Simulation summary

| formula | symmetry | case | experimental value | theory | remark | result |
|---|---|---|---|---|---|---|
| Mo3S4Se2 | Cm, monoclinic | - | - | PET-MAD-S 1.6+D3(BJ) (machine-learned potential) | - | enthalpy of formation -0.96 eV per atom |
| FeRh2Al | P4/mmm | - | - | DFT-PBEsol | - | enthalpy of formation -0.54 eV per atom |
| Ta4VW | C2/m, monoclinic | under +0.75% shear between [010] and [001] | - | DFT-r2SCAN | - | ⟨dNN⟩ 2.752 Å; min. Ta–1NN distance 2.750 Å; maximum distance from Ta to its first-shell neighbors 3.343 Å |
| C4H5N3O2 | P1, triclinic | at p = 4.5 GPa | - | r²SCAN+D3(BJ) | - | maximum distance from H to its first-shell neighbors 1.084 Å; volume change -15.74 % |
| Mn3Ni2 | P4/mmm, tetragonal | - | - | SevenNet-0 (machine-learned potential) | - | elastic constant C44 82.99 GPa; ν (Hill average) 0.378; longitudinal wave velocity of the polycrystalline aggregate 5.330 km/s; speed of sound (shear waves, polycrystal) 2.359 km/s; elastic-constant Debye temperature TD 349.2 K |
| Ba3HfMn2O9 | P3m1, trigonal | - | - | DFT-PBEsol | - | hole eff. mass (directional harmonic avg.) 2.304 mₑ; largest atomic spin magnetic moment 2.544 Bohr magnetons |
| Cu2HgSnS2Se2 | P1 | at 2 GPa | - | DFT-r2SCAN | - | unit-cell parameter a 6.858 Å; lattice constant b 6.906 Å; length of lattice vector c 7.960 Å; mass density 6.223 g/cm^3; ⟨dNN⟩ 2.358 Å; min. Sn–1NN distance 2.443 Å |
| WIr2Ga | P4/mmm, tetragonal | - | - | vdW-DF-cx | - | enthalpy of formation -0.36 eV per atom |
| Sc2GaAlN4 | P4mm, tetragonal | - | - | DFT-HSE06 | - | enthalpy of formation -1.36 eV per atom |
| MnWP2 | P6_3/mmc, hexagonal | - | - | SevenNet-0 (machine-learned potential) | without LO-TO splitting | top zone-centre optical mode 395 cm^-1 |
| Ba2ZnMoO6 | Fm-3m | - | - | DFT (LDA) | - | GH 67.90 GPa; Young's modulus E in the Hill approximation 177.9 GPa; elastic constant C11 213.4 GPa; elastic constant C12 127.1 GPa; elastic constant C44 92.04 GPa |
| MgTa2S4 | Pnnm | - | - | PET-OMat-S (machine-learned potential) | - | enthalpy of formation -1.20 eV per atom |
| GaBN2 | P3m1, trigonal | +2% (0001) biaxial strain, out-of-plane dimension fixed | - | DFT (LDA) | - | electron effective mass m* 0.38 mₑ |
| MgAgZn2Se4 | C2, monoclinic | - | - | DFT-HSE06 | - | mean density of states in a window of roughly ±0.4 eV centred on EF 0.520 states/eV per atom |
| RbKTiCl6 | I-4, tetragonal | constrained to the RbKZrCl6 lattice | - | DFT-HSE06 | - | calculated min. direct gap 3.693 eV |
| Ti2WGe2 | P4/mbm, tetragonal | - | - | DFT-r2SCAN | - | unit-cell parameter a 6.636 Å; length of lattice vector c 3.515 Å; mass density 9.116 g/cm^3; ⟨dNN⟩ 2.533 Å |
| KRbCd2Rh2Cl12 | C2, monoclinic | - | - | DFT-r2SCAN | - | calculated min. direct gap 2.274 eV |
| Ca2SeF2 | P-3m1, trigonal | constrained to the Ca2SF2 lattice | - | DFT (LDA) | - | calculated band gap 2.70 eV |
| TaPt3 | Fm-3m, cubic | constrained to the TaCu3 lattice | - | MS-PBEl | - | calculated band gap 0.00 eV |
| La2YBiSb | Pmc2_1, orthorhombic | - | - | PET-MAD-S 1.6 (machine-learned potential) | - | K0 50 GPa |
| Pb2ZnF6 | I4/mmm, tetragonal | - | - | DFT-PBEsol | - | optical absorption threshold at 10 per micron 4.812 eV; optical reflectivity at a wavelength of 589 nm 10.80 %; n at 589 nm 1.979; Im(ñ) at 589 nm 0.000; n at 193 nm 2.119; Im(ñ) at 193 nm 1.106 |
| VSi | P2_13, cubic | - | - | DFT-PBEsol | - | cell volume per atom 12.9 A^3/atom |
| Cr2FeNi3 | P4/mmm, tetragonal | - | - | DFT (LDA) | - | net spin moment 0.48 μB per atom |
| Bi2S3 | P2_1/m, monoclinic | - | Bi2S3 (Pnma): smallest direct gap = 1.7 eV (electrodeposited film) | PBEsol0 | - | calculated min. direct gap 2.446 eV; median optical transition energy E_med 4.676 eV |